When the point defect Fe_{Al} (site 1 of 2) in D022 TaAl3 (I4/mmm) (1 in 27) is calculated with r²SCAN, the lattice constant a is 3.837 Å, the lattice constant c is 8.491 Å, the mean distance from the doped site to its 12 nearest neighbours is 2.795 Å and the change in volume per atom is -0.107 %.
When the (10-10) facet of Ga3As2Sb (P31m) (6.2 Å film) is calculated with TASK, the electron affinity is 4.03 eV.
We ran MS-B86bl on the (11-20) facet of CrIr2Pd (R-3m) (8.0 Å film) and found that its work function is 4.55 eV.
When a neutral Co vacancy in a sheet of AgCoCl3 (20-atom cell) is calculated with PBEsol (remark: not the ground state), the net spin moment of the cell is 11 μB and the largest spin moment on one atom is 2.581 μB.